First-principles data

Formula	Space group	System	Functional	Remark	Result
RuRhCo4	C2/m	-	AM05	-	density of states N(E) averaged over approximately EF ± 0.2 eV 1.538 states/eV per atom; electron spin polarization in an energy window around EF -42.49 %; largest single-site spin moment (m_max) 1.882 μB
NbPt	P2/m	under +1.12% shear between [001] and [010]	SevenNet-0 (machine-learned potential)	-	ΔE vs. the undeformed cell 0.323 meV per atom; tangential stress 0.552 GPa
ScRhGaAl4	P4/mmm	-	r²SCAN	-	bulk modulus K 108 GPa
Ba2UMgS6	Fm-3m	-	GGA-PBEsol	-	cell volume per atom 24.7 Å3/atom
MnGe3S2Te2	R-3m	-	GGA-PBEsol	-	cell volume per atom 21.6 Å3/atom
CaYSe2	P4/mmm	-	PET-OMat-S (machine-learned potential)	-	cell volume per atom 24.9 Å3/atom
W2RuPd2Si4	P3m1	-	r²SCAN	-	enthalpy of formation 0.02 eV per atom
Cs2RbRhO6	Fm-3m	-	DFT-LDA	-	calculated band gap 0.00 eV
Nb7Ge	I4/mmm	+3% [110] uniaxial strain, lateral dimensions fixed	GGA-PBEsol	-	density of states N(E) averaged over approximately EF ± 0.2 eV 1.133 states/eV per atom; ΔE vs. the undeformed cell 10.46 meV per atom; uniaxial tensile stress (negative in compression) 6.674 GPa
InGa3AsSb3	Amm2	-	r2SCAN+D3(BJ)	-	energy at which optical absorption first reaches 10 per micrometre 1.599 eV; power reflection coefficient at 589 nm 41.84 %; n at 589 nm 4.251; n at 193 nm 0.893; Im(ñ) at 193 nm 2.414
Mg3Mn3Se2Te4	P3m1	-	vdW-DF	-	net magnetization 1.24 μ_B/atom
Sn5STe4	C2/m	-	optB86b-vdW	doubtful: it includes the strain energy of another functional's geometry	enthalpy of formation -0.36 eV per atom